| Crystal | Space group | Method | Result |
|---|---|---|---|
| Mg<sub>2</sub>Pd<sub>3</sub>Ag<sub>3</sub> | Pmmm | r2SCAN | shear modulus G 48.4 GPa; Young modulus 127 GPa; Poisson coefficient 0.32; calculated density 8.91 g cm⁻³; inverse volume compressibility 116 GPa; elastic anisotropy index Aᵁ 1.1 |
| Sr<sub>2</sub>MnAsO<sub>6</sub> | I4/m | r2SCAN+U | energy above hull (E<sub>hull</sub>) 99 meV/atom; calculated density 5.80 g cm⁻³ |
| Y2VPt9 | P4/mmm | r2SCAN | fractional change in magnetic moment per fractional change in volume 2.45; inverse volume compressibility 203 GPa |
| SrCa<sub>2</sub>GaN | P4/mmm | r2SCAN+rVV10 | single-crystal elastic constant C11 105 GPa; single-crystal elastic constant C12 31.4 GPa; single-crystal elastic constant C13 22.8 GPa; single-crystal elastic constant C33 93.0 GPa; single-crystal elastic constant C44 31.0 GPa; single-crystal elastic constant C66 41.6 GPa |